Compound; Space group; System; Theory; Remark; Result
Ge DB backed by three Ge atoms near the Ge(001)/Al2O3 interface; -; 0.7 Å into the Ge from interface 1, the upper (001) face of Ge against Al2O3, total charge +1, reaction: Ge-H → bare Ge + H in a nearby bond; r²SCAN; "one path at one site in one model; the bonds that change differ from those named; an end point may not be fully relaxed; more than one step, with one saddle converged; not checked against measurements"; energy of the transition state relative to the neutral passivated site alone and a hole at the valence edge of Ge 1.03 eV
elementary step SiIOH* + * → OH* + SiI* on tetragonal WSi2(112) with Si termination; -; -; harmonic transition-state theory on rev-vdW-DF2; this method missed its lab check on barriers; "log10(kf/s⁻¹) at 200 °C 8.4; log10(kf/s⁻¹) at 300 °C 9.1; log10(kf/s⁻¹) at 400 °C 9.6; log10 kb (s⁻¹ per site, unit coverages) at 300 °C 6.8"
WO3 (tungstia); P21/c, No. 14; S substituting for O (S(O)), on the 4e site with 2 W neighbours at a mean 1.97 Å; r²SCAN with HSE06 band edges; a lower state may be missing; "zero-phonon transition energy for hole capture by the q = 0 defect 1.93 eV; Franck-Condon shift dFC for capture of a hole by a center of charge 0 0.95 eV; average phonon energy for hole capture in charge state 0 60 meV; Huang–Rhys factor S (lower bound, hole capture, q = 0) 15.8; classical nonradiative hole-trapping barrier (defect charge 0 before capture) 0.25 eV; free-to-bound emission linewidth at 300 K (hole capture in charge state 0) 0.62 eV"
splitting of CHCHCHCCH* into CHCHCH* and CHC* on the NiSi2(111) surface with silicon as the outermost layer; -; -; optB88-vdW//rev-vdW-DF2; the same calculation in rev-vdW-DF2 missed its lab check; ETS − EIS, with the adsorbed reactant as initial state 1.21 eV
an isolated pair of neutral Ni and Tc atoms; -; lowest electronic state found, spin-unrestricted; scalar-relativistic LDA; unlike r2SCAN's; "2M_S at R = 0.6 Å 1; 2M_S at R = 0.9 Å 1; 2M_S at R = 1 Å 1; 2M_S at R = 1.3 Å 1"
In-Ga-O in the amorphous phase (In:Ga at. ratio 1:2); -; O atom (bonded to 2 In and 2 Ga at 1.89 to 2.24 Å), defect-free, quenched sample 2; r²SCAN with semicore states; "such values missed their lab check; a learned potential made the glass; the sign means little, as η is near 1"; C_Q(¹⁷O) 2.41 MHz
interstitial O at the metastable form of the coincidence interface of C54 TiSi2(001) with N-terminated TiN(111); -; one solute atom per 1.38 nm², matched at 7:19 surface cells, rotated by 4.2°, TiN strained by -3.1% and -3.6%, with a the shortest axis and c the longest; r²SCAN; "not checked against measurements; an idealized interface, with no sites tried inside the TiN; the clean interface may be only metastable"; minimum segregation energy over all sites, referenced to an interstitial site in bulk TiSi2 (negative = attractive) -2.66 eV
a 6-atom Nb cluster on monolayer WSe2; -; lowest form found, unreacted with the surface; r²SCAN+rVV10; this method missed its lab check; "Eb = [n E_adatom/slab − E_cluster/slab − (n − 1) E_slab]/n 2.58 eV; excess energy per atom relative to the bulk metal 2.49 eV; per-atom atomisation energy of the adsorbed cluster into gas-phase atoms, leaving the clean slab 4.26 eV; ΔE of fission into supported clusters of size 4 and 2 5.25 eV; ΔE of fission into supported clusters of size 3 and 3 5.13 eV"
amorphous SiO2 terminated with free OH groups at 1.4 per nm²; -; "etch step (*O)2SiF2 + HF(g) + HF(g) → (*O)SiF3 + *OH + HF(g) (HF breaking the Si-O back bond, with a second HF as the proton's relay; once the site has reacted with 1 HF), at the Si that starts bonded to F at 1.58, F at 1.58, O at 1.59 and O at 1.60 Å, whose 1.60 Å bond breaks, 1.45 nm² cell"; RPBE//r²SCAN+rVV10; "r2SCAN+rVV10 missed its lab check on barriers; a lower adsorbed state, with the proton already passed, may exist; one patch of a glass that a learned potential made; one site of one small amorphous model; the surface is metastable, as it has a lower form"; activation energy from the adsorbed state 0.84 eV
α-aluminum(III) oxide; -; Sb substituting for Al (Sb(Al)), net spin 0 μB at charge 0 and 1 μB at charge -1; HSE06; "from an extrapolated curve; such barriers missed their lab check, and real ones can be far lower"; "classical electron capture barrier at charge 0 from the configuration coordinate diagram 0.05 eV; Marcus activation energy for electron capture by the defect in charge state 0 0.04 eV"
reaction Ti(cyclo[CCHCHCHCH])(CH3)2(Cp)* → Ti(CH3)2(Cp)* + cyclo[CCHCHCHCH]* on Al-terminated Al3Ti(110); -; -; harmonic transition-state theory on optB88-vdW//rev-vdW-DF2; "the same calculation in rev-vdW-DF2 missed its lab check on barriers; the barrier may be too low, as DFT didn't follow the whole path"; "log10(kf/s⁻¹) at 200 °C 4.0; log10(kf/s⁻¹) at 300 °C 5.7; log10(kf/s⁻¹) at 400 °C 6.9; log10 kb (s⁻¹ per site, unit coverages) at 300 °C 6.2"
an isolated pair of neutral H and Ni atoms; -; lowest electronic state found, head-on collision, by centre-of-mass energy; scalar-relativistic CCSD(T); not checked against measurements; "distance of closest approach at 1000 eV 0.1566 Å; distance of closest approach at 3000 eV 0.0781 Å"
low-density amorphous structure of InGaZnO4 at 5.53 grams per cubic centimetre; -; Zn atom (bonded to 3 O at 1.87 to 1.93 Å), defect-free, quenched sample 3; r²SCAN with semicore states; "such values missed their lab check; a learned potential made the glass"; QCC C_Q for Zn-67 54.3 MHz
gaseous Zr(OiPr)2; -; name: diisopropoxozirconium; B2GP-PLYP-D3(BJ)//ωB97X-D3(BJ); "not checked against measurements; a ground state's spin is unsure; spin-contaminated"; vertical electron affinity (VEA) 0.17 eV
hydrogen interstitial impurity at the Σ3 (112)[1-10] symmetric tilt grain boundary of CsCl-type RhAl; -; one solute atom per 0.87 nm²; r²SCAN; not checked against measurements; minimum segregation energy over all sites, referenced to an interstitial site in bulk RhAl (negative = attractive) -1.02 eV
unsupported (101) nanosheet comprising 4 cationic layers of orthorhombic Pca21-HfO2; -; polar axis c, bare; one-shot HSE06 on r²SCAN+rVV10 orbitals and geometries; "not checked against measurements; the k-mesh can miss a band edge"; "bulk-based EA of the positively polarized surface 0.53 eV; bulk-referenced electron affinity (negative polarization face) 1.66 eV"
bare W(100); -; one impact of a neutral 15 eV He atom, incident along the normal, on a line that passes 0.70 Å from W at the top and 1.64 Å from W 1.5 Å below the top, slab at 0 K, depths below the host's highest atom, negative above it; r²SCAN molecular dynamics; one trajectory, not a mean; "E_kin of the slab at 13.9 fs 0.57 eV; E_kin of the slab at 16.6 fs 0.59 eV; E_kin of the slab at 24.4 fs 0.55 eV; E_kin of the slab at 32 fs 0.46 eV; E_kin of the slab at 39.5 fs 0.35 eV; E_kin of the slab at 46.9 fs 0.26 eV"
zero-bias junction of FE Hf0.5Zr0.5O2(001) (Pca2_1) with Ti-terminated TiN(111) on both sides; -; 8 cation planes thick, ordered alloy, rock-salt TiN strained to fit the film, abrupt single-domain model, polarization counted from cubic fluorite, with 1/2 O added for each outermost cation at its top interface, polarized away from the top interface; spin-polarized r²SCAN+rVV10 on geometries relaxed without spin; "the same calculation in HSE06 missed its lab check; the film became distorted at an interface"; "EC − EF at the interface that the polarisation points away from 0.65 eV; n-type SBH (polarization into the interface) 0.51 eV; Φp (P pointing away from the interface) 3.94 eV; EF − EV at the interface that the polarisation points towards 4.07 eV"
YAl3N4; Cm, No. 8; Ru substituting for Y (Ru(Y)), an ordered alloy; r²SCAN; the spin is unsure; "no. of unpaired electrons for defect charge +2 1; no. of unpaired electrons for defect charge +1 0.0; no. of unpaired electrons for defect charge 0 1; Ru local moment for q = +2 (PAW sphere) 0.57 μ_B; Ru local moment for q = 0 (PAW sphere) 0.67 μ_B"
Cl at the Σ9 (114)[1-10] symmetric tilt grain boundary in fcc Ir; -; one solute atom per 1.25 nm²; RPBE; "only its sign in r2SCAN was checked against measurements; the parted cell's thin grains changed as it relaxed"; solute-induced change in the work of separation per solute atom in the Rice-Wang model, lowest-energy site on either fracture surface (negative = embrittling) -4.55 eV
SiCl4 on hydroxylated h-La2O3(0001) (10.0 OH/nm²); -; coverage 0.83 per nm², reacted: split into SiCl3 (on O) and Cl (on La), 1 Si-Cl bond opened; RPBE-D3//r²SCAN+rVV10; "not checked against measurements; one of several forms of this termination; the surface is metastable, as it has a lower form; other products may be lower"; adsorption energy of the reacted state relative to the gas-phase molecule (negative if exothermic) -2.74 eV
the aqueous conversion of [FeF2(OH)(H2O)]⁻ (distorted tetrahedral, quintet) to [FeF2(OH)]⁻ (trigonal planar, quintet); -; balanced by liquid water; ωB97M-V/SMD//B3LYP-D4 with no outer waters; not checked against measurements; ΔG°(25 °C) -8.3 kJ mol⁻¹
the gas-phase dissociative ionization e⁻ + Cu(OtBu) → Cu + OtBu⁺ (rearranged) + 2 e⁻; -; -; PBE0-D3(BJ)//ωB97X-D3(BJ); not checked against measurements; 0 K thermochemical threshold energy 8.32 eV
reaction Ni(CH2CHCH2)(Cp)* + H* → Ni(CH2CHCH2)* + CpH* on Al/Ni-terminated NiAl(110); -; -; RPBE//rev-vdW-DF2; this method puts whole depositions too far uphill; reaction energy relative to isolated adsorbed species, without coadsorbate interactions 0.10 eV
dissociation of adsorbed AlF2 into adsorbed AlF and F on Ru(0001); -; -; harmonic transition-state theory on r²SCAN+rVV10//rev-vdW-DF2; the same calculation in rev-vdW-DF2 missed its lab check on barriers; "log10(kf/s⁻¹) at 200 °C 2.3; log10(kf/s⁻¹) at 300 °C 4.2; log10(kf/s⁻¹) at 400 °C 5.5; log10 kb (s⁻¹ per site, unit coverages) at 300 °C 10.6"
Ge(001)-(2×1)-Cl surface; -; "reaction SiH4(g) + Cl* → SiH3* + HCl(g) (exchange with a surface group; the two bonds swap partners) at a surface Ge atom, 2.56 nm² cell"; transition-state theory on HSE06-D3(BJ)//r²SCAN+rVV10; not checked against measurements; "log₁₀ of the rate of crossing the barrier from the gas, per free site, in s⁻¹, at p = 1 Torr and T = 300 °C -8.7; log₁₀ of the rate of crossing the barrier from the gas, per free site, in s⁻¹, at p = 1 Torr and T = 400 °C -6.9; log₁₀ of the rate of crossing the barrier from the gas, per free site, in s⁻¹, at p = 1 Torr and T = 500 °C -5.6"
gaseous V(O)Me3; -; name: trimethyloxovanadium; PBE0-D3(BJ)//ωB97X-D3(BJ); not checked against measurements; "IP_vert 10.01 eV; adiabatic IP (cation undergoes rearrangement) 7.35 eV; vertical electron affinity (VEA) 0.93 eV; adiabatic electron affinity 1.49 eV; anion VDE 1.94 eV"
rhombohedral diantimony tritelluride; -; P substituting for Sb (P(Sb)), with the pure elements as reservoirs; r²SCAN+rVV10 with HSE06 band edges; "an unsure finite-size correction; not checked against measurements"; "formation energy (EF = Eg/2) 0.94 eV; equilibrium charge state for a mid-gap Fermi level 0.00 e"
ferroelectric orthorhombic zirconium(IV) oxide; -; As substituting for O (As(O)), on the 4a site with 3 Zr + 1 O neighbours at a mean 2.23 Å; HSE06; "an unsure finite-size correction; the host's gap may be too narrow; not checked against measurements"; "(5+/3+) charge transition level above the VBM 2.46 eV; (5+/3+) charge transition level below the CBM 3.07 eV"
otherwise clean Si(001)-(2×1) surface; -; "reaction GeH3* → GeH2* + H* (decomposition of an adsorbed fragment; the group's H moves to a surface Si atom that is three or more bonds from its site, and its Ge atom bonds to a surface Si atom that is two bonds from its site) at the two atoms of one dimer (Si-GeH3 and Si-H), 2.36 nm² cell"; r²SCAN+rVV10; the path was followed in a higher electronic state; ΔE_ZPE of the reaction 0.01 eV
Gd,Sc-codoped polar orthorhombic (Pca2_1) ZrO2 with Gd on 6.25% and Sc on 6.25% of the cation sites and compensating vacancies on 3.12% of the O sites; -; stress-free, one quasi-random Zr28Gd2Sc2O62 cell, single domain, axis 1 the long one and 3 along the polarization as counted from fluorite; r²SCAN; "not checked against measurements; a more distorted form of the stress-free polar phase is lower"; "elastic stiffness C44 71 GPa; elastic stiffness C55 63 GPa; elastic stiffness C66 93 GPa"
a-Si:H with C_H = 10 at.% (simulation cell: H12Si108); -; one CO2 molecule, at one cell's lowest site, centred 2.8 Å from the nearest atom of the undisturbed glass, closest contact O to Si 2.87 Å, at rest; r²SCAN+rVV10; "a learned potential made the glass; for the intact gas, which may also react with the glass"; "net Bader charge on the molecule -0.18 e; r_max (longest bond in the molecule) 1.169 Å; maximum atomic displacement of the glass 0.16 Å; glass-network distortion energy ΔE_dist 0.15 eV"